Computed values

| Formula | Space group | Case | Method | Result |
|---|---|---|---|---|
| ZrTiPt₁₀P₂ | I4/mmm | - | DFT-r2SCAN | density ρ 16.38 g/cm3; mean nearest-neighbor separation 2.558 Å; lattice parameter a 5.617 Å; length of lattice vector c 13.83 Å; Zr-site bond length averaged over the 12 nearest neighbours 2.829 Å |
| W16AgAu | C2/m | - | PET-MAD-S 1.6 (machine-learned potential) | lowest optical phonon frequency at Γ (imaginary shown as negative) 73.66 cm-1 |
| C18H16Cl2N4Pd | P-1 | at 0.5 GPa | r2SCAN+D3(BJ) | calculated min. direct gap 2.799 eV |
| In₂Si₂S₅O | Cm | - | DFT-PBEsol | harmonic average of the effective mass of holes over crystal directions 0.755 m0; G_Hill 32.56 GPa; VRH-averaged elastic modulus E 83.49 GPa; Voigt-Reuss-Hill Poisson ratio ν_VRH 0.282; polycrystalline longitudinal sound velocity 5.299 km s⁻¹ |